Relaxed structures from a DFT study of Mn on In's site at the In core of the Lomer edge dislocation in InP (F-43m)

They can include metastable forms and reference structures, such as a clean host or a free molecule. Learned potentials proposed many of the starting structures, and made any amorphous part.

The defect in the dipole's cell (In279MnP280, net moment 4.2 μB), relaxed in r2SCAN:
560
Lattice="20.6708 -20.9767 -2.0937 20.6722 20.9767 2.0832 0 0 16.707" pbc="T T T"
In 20.705 -18.762 -0.006
P 22.863 -17.258 -0.008
P 18.735 -17.205 -0.006
In 21.267 -12.77 -0.007
In 25.4 -12.802 -0.009
In 17.213 -12.654 -0.005
In 13.134 -12.459 -0.004
P 23.351 -11.262 -0.009
P 27.553 -11.348 -0.008
P 19.282 -11.203 -0.008
P 11.023 -11.105 -0.002
P 15.234 -11.108 -0.002
In 8.949 -6.944 0.004
In 13.114 -6.936 -0.001
In 17.205 -6.837 -0.004
In 21.205 -6.74 -0.009
In 25.36 -6.733 -0.009
In 29.586 -6.654 -0.009
In 33.799 -6.656 -0.009
P 11.027 -5.568 0.017
P 6.938 -5.448 0.011
P 15.119 -5.438 0
P 19.13 -5.226 -0.013
P 23.238 -5.224 -0.009
P 27.417 -5.175 -0.009
P 35.97 -5.178 -0.01
P 31.693 -5.068 -0.009
In 16.363 -0.886 -0.048
In 1.564 -0.765 0.002
In 5.716 -0.842 0.011
In 20.481 -0.771 -0.011
In 24.685 -0.737 -0.008
In 28.958 -0.651 -0.009
In 34.427 -0.653 -0.01
In 38.699 -0.736 -0.011
In 9.679 -1.164 0.064
In 12.412 -1.176 0.051
P 20.233 -20.208 2.082
In 23.126 -15.782 2.081
In 19.01 -15.742 2.082
P 25.282 -14.312 2.08
P 21.115 -14.246 2.081
P 17.119 -14.087 2.083
In 19.302 -9.757 2.082
In 23.37 -9.759 2.08
In 27.55 -9.796 2.079
In 11.027 -9.703 2.086
In 15.227 -9.705 2.085
P 8.921 -8.34 2.092
P 13.128 -8.335 2.088
P 17.273 -8.258 2.084
P 25.454 -8.255 2.08
P 21.317 -8.222 2.079
P 29.621 -8.211 2.079
In 11.029 -4.133 2.092
In 7.058 -4.013 2.092
In 15.006 -4.017 2.088
In 18.91 -3.773 2.081
In 23.019 -3.74 2.081
In 27.265 -3.661 2.08
In 36.119 -3.663 2.078
In 31.692 -3.514 2.079
P 9.078 -2.585 2.09
P 12.981 -2.592 2.09
P 5.253 -2.281 2.09
P 16.803 -2.28 2.079
P 20.885 -2.222 2.081
P 25.047 -2.208 2.081
P 38.342 -2.208 2.077
P 29.363 -2.114 2.079
P 34.024 -2.115 2.079
In 8.516 2.029 2.098
In 13.553 2.011 2.085
In 4.215 2.189 2.09
In 17.836 2.173 2.077
In 22.011 2.208 2.081
In 26.095 2.248 2.081
In 37.293 2.25 2.078
In 33.47 2.749 2.078
In 29.915 2.751 2.081
P 11.027 3.21 2.086
P 6.464 3.615 2.086
P 15.59 3.612 2.083
P 19.854 3.713 2.082
P 23.981 3.768 2.081
P 27.808 4.067 2.081
P 35.578 4.065 2.078
P 31.693 4.465 2.079
In 8.945 8.019 2.088
In 13.101 8.013 2.086
In 17.318 8.165 2.082
In 21.447 8.195 2.079
In 25.502 8.318 2.082
In 29.584 8.517 2.081
P 11.024 9.606 2.085
P 15.164 9.624 2.084
P 19.366 9.71 2.082
P 23.431 9.769 2.08
P 27.481 9.866 2.084
In 25.519 14.133 2.083
In 17.353 14.238 2.083
In 21.508 14.229 2.083
P 19.479 15.749 2.083
P 23.591 15.744 2.084
In 20.705 -18.762 4.169
P 22.863 -17.257 4.169
P 18.736 -17.205 4.171
In 21.268 -12.771 4.17
In 25.4 -12.803 4.169
In 17.213 -12.654 4.171
In 13.134 -12.459 4.173
P 23.351 -11.262 4.17
P 27.553 -11.348 4.167
P 19.284 -11.204 4.171
P 11.024 -11.105 4.173
P 15.234 -11.108 4.172
In 8.951 -6.927 4.174
In 13.103 -6.925 4.173
In 17.199 -6.836 4.172
In 21.21 -6.746 4.17
In 25.363 -6.734 4.169
In 29.587 -6.654 4.168
In 33.799 -6.656 4.167
P 11.025 -5.548 4.173
P 6.936 -5.439 4.174
P 15.116 -5.439 4.173
P 19.133 -5.233 4.171
P 23.241 -5.227 4.17
P 27.419 -5.176 4.169
P 35.97 -5.178 4.166
P 31.694 -5.068 4.168
In 9.665 -1.218 4.172
In 12.404 -1.225 4.173
In 1.567 -0.765 4.175
In 5.726 -0.837 4.174
In 16.336 -0.849 4.171
In 20.482 -0.772 4.171
In 24.688 -0.737 4.17
In 28.959 -0.651 4.168
In 34.428 -0.653 4.167
In 38.7 -0.736 4.165
P 7.943 0.617 4.173
P 14.117 0.613 4.172
P 3.756 0.739 4.175
P 18.297 0.737 4.171
P 22.485 0.766 4.171
P 26.695 0.832 4.169
P 36.695 0.833 4.166
P 30.577 1.372 4.169
P 32.81 1.37 4.166
In 11.026 4.811 4.173
In 6.659 5.114 4.174
In 15.392 5.104 4.172
In 19.591 5.185 4.171
In 23.706 5.229 4.17
In 27.695 5.498 4.17
In 35.692 5.498 4.166
In 31.694 5.816 4.168
P 8.924 6.446 4.173
P 13.126 6.443 4.173
P 17.437 6.66 4.172
P 21.601 6.725 4.17
P 25.596 6.889 4.171
P 29.589 7.128 4.169
P 33.799 7.128 4.167
In 11.023 11.172 4.173
In 15.166 11.175 4.173
In 19.347 11.211 4.171
In 23.415 11.213 4.17
In 27.493 11.268 4.171
P 17.264 12.717 4.172
P 25.445 12.716 4.171
P 13.097 12.764 4.173
P 21.401 12.751 4.171
In 19.696 17.235 4.172
In 23.811 17.208 4.172
P 21.835 18.756 4.171
In 8.516 2.029 6.249
P 20.233 -20.207 6.258
In 23.126 -15.78 6.256
In 19.01 -15.742 6.259
P 25.284 -14.314 6.259
P 21.115 -14.245 6.259
P 17.118 -14.087 6.259
In 19.302 -9.758 6.26
In 23.37 -9.758 6.259
In 27.55 -9.796 6.256
In 11.027 -9.703 6.261
In 15.227 -9.705 6.259
P 8.921 -8.339 6.256
P 13.128 -8.335 6.257
P 17.274 -8.258 6.26
P 25.454 -8.255 6.258
P 21.317 -8.222 6.261
P 29.62 -8.21 6.256
In 11.029 -4.134 6.255
In 7.059 -4.013 6.255
In 15.006 -4.017 6.258
In 18.909 -3.772 6.261
In 23.019 -3.74 6.258
In 27.265 -3.661 6.258
In 36.119 -3.663 6.255
In 31.692 -3.514 6.256
P 9.079 -2.585 6.256
P 12.981 -2.592 6.256
P 5.253 -2.281 6.258
P 16.803 -2.28 6.263
P 20.885 -2.222 6.26
P 25.046 -2.208 6.259
P 38.342 -2.208 6.253
P 29.363 -2.114 6.257
P 34.024 -2.115 6.256
In 13.553 2.011 6.26
In 4.215 2.189 6.26
In 17.836 2.173 6.264
In 22.011 2.208 6.26
In 26.095 2.248 6.258
In 37.293 2.25 6.254
In 33.47 2.749 6.255
In 29.915 2.751 6.258
P 11.027 3.21 6.26
P 6.464 3.615 6.262
P 15.59 3.612 6.261
P 19.855 3.713 6.261
P 23.98 3.768 6.259
P 27.808 4.067 6.258
P 35.578 4.065 6.255
P 31.694 4.465 6.256
In 8.945 8.019 6.259
In 13.101 8.013 6.26
In 17.318 8.166 6.262
In 21.447 8.195 6.262
In 25.503 8.319 6.259
In 29.585 8.518 6.257
P 11.024 9.606 6.261
P 15.164 9.624 6.261
P 19.366 9.71 6.26
P 23.431 9.768 6.26
P 27.482 9.867 6.258
In 25.525 14.141 6.258
In 17.353 14.238 6.26
In 21.508 14.23 6.259
P 19.478 15.749 6.26
P 23.589 15.744 6.258
In 20.706 -18.762 8.345
P 22.864 -17.256 8.345
P 18.736 -17.205 8.347
In 21.267 -12.77 8.348
In 25.399 -12.802 8.346
In 17.213 -12.654 8.347
In 13.134 -12.459 8.349
P 23.35 -11.262 8.348
P 27.553 -11.348 8.345
P 19.283 -11.203 8.349
P 11.022 -11.105 8.348
P 15.234 -11.108 8.347
In 8.949 -6.943 8.344
In 13.114 -6.936 8.346
In 17.205 -6.837 8.347
In 21.205 -6.74 8.349
In 25.361 -6.733 8.346
In 29.586 -6.654 8.345
In 33.798 -6.656 8.344
P 11.028 -5.568 8.329
P 6.938 -5.447 8.337
P 15.119 -5.438 8.346
P 23.238 -5.224 8.348
P 27.417 -5.175 8.346
P 35.97 -5.178 8.343
P 31.693 -5.068 8.345
In 9.679 -1.163 8.283
In 12.414 -1.177 8.296
In 1.564 -0.765 8.349
In 5.716 -0.842 8.338
In 24.685 -0.737 8.348
In 28.958 -0.651 8.345
In 34.427 -0.653 8.344
In 38.699 -0.736 8.342
P 7.928 0.626 8.341
P 3.755 0.741 8.35
P 22.485 0.767 8.349
P 26.693 0.832 8.347
P 36.695 0.833 8.343
P 30.576 1.372 8.346
P 32.81 1.37 8.343
In 11.022 4.825 8.335
In 6.661 5.111 8.35
In 23.703 5.227 8.348
In 27.693 5.498 8.346
In 35.692 5.498 8.343
In 31.693 5.816 8.345
P 13.126 6.445 8.348
P 8.92 6.451 8.348
P 25.593 6.887 8.347
P 29.588 7.128 8.345
P 33.798 7.128 8.344
In 11.023 11.172 8.349
In 15.165 11.174 8.35
In 19.347 11.212 8.349
In 23.416 11.215 8.347
In 27.493 11.269 8.344
P 17.263 12.718 8.349
P 25.446 12.717 8.345
P 13.097 12.765 8.35
P 21.401 12.752 8.348
In 19.696 17.235 8.347
In 23.811 17.209 8.344
P 21.835 18.756 8.346
P 19.13 -5.226 8.355
In 16.364 -0.888 8.391
In 20.481 -0.771 8.353
P 14.146 0.623 8.353
P 18.297 0.735 8.351
In 15.389 5.098 8.355
In 19.585 5.176 8.357
P 17.434 6.657 8.351
P 21.595 6.72 8.35
P 9.124 -2.641 10.336
P 20.23 -20.204 10.435
In 23.127 -15.781 10.434
In 19.009 -15.742 10.436
P 25.284 -14.314 10.434
P 21.115 -14.247 10.436
P 17.118 -14.086 10.436
In 19.3 -9.754 10.437
In 23.367 -9.756 10.436
In 27.549 -9.795 10.433
In 11.027 -9.709 10.438
In 15.232 -9.709 10.435
P 8.918 -8.346 10.431
P 13.129 -8.342 10.432
P 17.271 -8.252 10.441
P 25.452 -8.254 10.435
P 21.315 -8.219 10.438
P 29.62 -8.21 10.433
In 11.042 -4.237 10.449
In 7.037 -4.045 10.423
In 15.069 -4.009 10.426
In 18.87 -3.743 10.433
In 23.006 -3.736 10.436
In 27.26 -3.66 10.435
In 36.12 -3.663 10.432
In 31.69 -3.513 10.433
P 12.95 -2.642 10.351
P 5.264 -2.28 10.433
P 20.872 -2.22 10.442
P 25.039 -2.208 10.436
P 38.344 -2.208 10.43
P 29.359 -2.114 10.434
P 34.024 -2.116 10.432
In 8.539 2.037 10.4
In 13.513 2.017 10.421
In 4.22 2.196 10.427
In 22 2.207 10.441
In 26.09 2.248 10.436
In 37.293 2.25 10.431
In 33.468 2.749 10.432
In 29.913 2.751 10.434
P 11.017 3.23 10.428
P 6.476 3.609 10.443
P 15.572 3.601 10.44
P 19.833 3.695 10.443
P 23.973 3.765 10.436
P 27.805 4.065 10.435
P 35.577 4.065 10.431
P 31.692 4.465 10.433
In 8.945 8.021 10.436
In 13.098 8.013 10.437
In 17.316 8.165 10.439
In 21.447 8.197 10.437
In 25.502 8.318 10.434
In 29.584 8.517 10.433
P 11.023 9.608 10.438
P 15.163 9.623 10.438
P 19.365 9.71 10.437
P 23.431 9.77 10.436
P 27.481 9.866 10.43
In 25.52 14.134 10.433
In 17.352 14.238 10.437
In 21.508 14.23 10.435
P 19.478 15.749 10.436
P 23.591 15.744 10.433
P 16.8 -2.216 10.541
In 17.817 2.136 10.47
In 20.705 -18.761 12.526
P 22.864 -17.256 12.524
P 18.736 -17.205 12.524
In 21.267 -12.771 12.524
In 25.399 -12.802 12.522
In 17.212 -12.654 12.524
In 13.135 -12.459 12.526
P 23.35 -11.262 12.523
P 27.553 -11.348 12.522
P 19.282 -11.203 12.524
P 11.022 -11.107 12.527
P 15.233 -11.106 12.526
In 8.927 -6.968 12.527
In 13.136 -6.957 12.526
In 17.2 -6.821 12.525
In 21.196 -6.733 12.524
In 25.357 -6.731 12.523
In 29.585 -6.653 12.522
In 33.798 -6.656 12.521
P 11.025 -5.614 12.527
P 6.943 -5.436 12.527
P 15.107 -5.422 12.526
P 19.126 -5.213 12.524
P 23.234 -5.224 12.523
P 27.415 -5.175 12.523
P 35.97 -5.178 12.52
P 31.692 -5.068 12.521
In 9.113 -1.525 12.528
In 13.053 -1.484 12.527
In 1.551 -0.771 12.529
In 5.65 -0.837 12.528
Mn 16.303 -0.824 12.526
In 20.428 -0.758 12.524
In 24.671 -0.736 12.524
In 28.953 -0.65 12.522
In 34.426 -0.653 12.521
In 38.697 -0.736 12.519
P 18.196 0.643 12.525
P 7.955 0.655 12.527
P 14.182 0.694 12.526
P 3.732 0.767 12.528
P 22.461 0.756 12.524
P 26.685 0.829 12.523
P 36.694 0.833 12.52
P 30.574 1.372 12.523
P 32.808 1.37 12.52
In 11.018 4.825 12.526
In 6.662 5.115 12.527
In 15.383 5.096 12.526
In 19.586 5.178 12.524
In 23.704 5.228 12.524
In 27.693 5.498 12.523
In 35.692 5.498 12.52
In 31.693 5.816 12.521
P 13.122 6.445 12.526
P 8.92 6.453 12.527
P 17.431 6.654 12.525
P 21.596 6.721 12.524
P 25.594 6.888 12.523
P 29.587 7.128 12.521
P 33.798 7.128 12.521
In 11.022 11.172 12.527
In 15.164 11.174 12.526
In 19.346 11.212 12.525
In 23.416 11.215 12.525
In 27.489 11.262 12.519
P 17.263 12.718 12.525
P 25.447 12.718 12.524
P 13.097 12.765 12.526
P 21.401 12.753 12.524
In 19.697 17.234 12.524
In 23.812 17.204 12.521
P 21.84 18.756 12.521
P 16.799 -2.217 14.51
P 20.233 -20.207 14.612
In 23.125 -15.78 14.613
In 19.009 -15.742 14.613
P 25.284 -14.315 14.609
P 21.114 -14.246 14.612
P 17.117 -14.086 14.613
In 19.3 -9.754 14.611
In 23.367 -9.756 14.61
In 27.549 -9.795 14.61
In 11.027 -9.709 14.615
In 15.232 -9.709 14.616
P 8.918 -8.346 14.624
P 13.129 -8.342 14.621
P 17.271 -8.252 14.61
P 25.452 -8.254 14.61
P 21.315 -8.219 14.609
P 29.62 -8.21 14.61
In 11.041 -4.237 14.604
In 7.035 -4.046 14.632
In 15.068 -4.009 14.626
In 18.87 -3.743 14.615
In 23.005 -3.736 14.61
In 27.26 -3.659 14.61
In 36.12 -3.663 14.609
In 31.69 -3.513 14.609
P 5.263 -2.28 14.622
P 20.871 -2.22 14.607
P 25.038 -2.208 14.611
P 38.344 -2.208 14.608
P 29.359 -2.114 14.609
P 34.024 -2.116 14.609
In 13.511 2.017 14.631
In 17.818 2.138 14.579
In 4.219 2.196 14.63
In 22.001 2.206 14.607
In 26.09 2.248 14.611
In 37.293 2.25 14.608
In 33.468 2.749 14.608
In 29.913 2.751 14.611
P 11.016 3.231 14.625
P 6.476 3.609 14.612
P 15.572 3.6 14.612
P 19.834 3.696 14.607
P 23.973 3.765 14.611
P 27.805 4.066 14.611
P 35.577 4.065 14.608
P 31.692 4.465 14.61
In 8.945 8.021 14.618
In 13.098 8.013 14.616
In 17.316 8.164 14.612
In 21.447 8.196 14.612
In 25.503 8.318 14.612
In 29.583 8.516 14.61
P 11.023 9.608 14.615
P 15.163 9.623 14.614
P 19.365 9.709 14.612
P 23.431 9.769 14.612
P 27.482 9.867 14.611
In 25.521 14.138 14.611
In 17.353 14.238 14.614
In 21.509 14.229 14.612
P 19.48 15.749 14.613
P 23.592 15.746 14.612
P 9.122 -2.642 14.718
P 12.95 -2.643 14.704
In 8.539 2.036 14.654
P 7.928 0.626 16.713
P 14.146 0.623 16.699
P 3.755 0.741 16.707
P 18.297 0.735 16.697
P 22.485 0.767 16.699
P 26.693 0.832 16.699
P 36.695 0.833 16.696
P 30.576 1.372 16.699
P 32.81 1.37 16.697
In 11.022 4.826 16.719
In 6.661 5.11 16.705
In 15.389 5.098 16.696
In 19.585 5.175 16.692
In 23.704 5.228 16.699
In 27.693 5.498 16.699
In 35.691 5.498 16.696
In 31.693 5.816 16.698
P 13.126 6.445 16.704
P 8.92 6.451 16.706
P 17.434 6.657 16.7
P 21.595 6.719 16.698
P 25.594 6.888 16.7
P 29.587 7.128 16.699
P 33.798 7.128 16.698
In 11.022 11.172 16.704
In 15.165 11.174 16.703
In 19.346 11.211 16.701
In 23.416 11.215 16.699
In 27.489 11.262 16.702
P 17.263 12.718 16.702
P 25.447 12.718 16.698
P 13.097 12.765 16.703
P 21.401 12.752 16.701
In 19.697 17.234 16.702
In 23.811 17.204 16.703
P 21.84 18.756 16.703
